DFT results

compound	system	functional	remark	length of the new Ga-F bond in the product [Å]	length of the new N-H bond in the product [Å]
GaN(10-10) with all outermost Ga and N atoms singly capped by F and H respectively	etch step *Ga + *NH + HF(g) + NH3(g) → *Ga-F + *NH-H + NH3(g) (HF splitting its H-F bond over Ga and NH, with NH3 as the proton's relay), simulation box with 0.99 nm² in-plane area	r2SCAN+rVV10	the product has a lower form	1.83	1.03